NbFe2 in Fd-3m by r²SCAN → net spin moment 1.48 μB per atom
KTe₃ in Cmcm by GGA-PBE → net spin moment 0.00 μB per atom
SbO₂F in C2/c by r2SCAN+D4 → net spin moment 0.00 μB per atom
LiGa₃ in I4/mmm by GGA-PBE → net spin moment 0.00 μB per atom
Ac₃Al₂S₇ in P6₃ by r²SCAN → net spin moment 0.00 μB per atom
cadmium thiogallate in P3̄m1 by r2SCAN+rVV10 → net spin moment 0.00 μB per atom
CsK₂P in Fm3̄m by r2SCAN+rVV10 → net spin moment 0.00 μB per atom
sodium orthogermanate in P1̄ by r²SCAN → net spin moment 0.00 μB per atom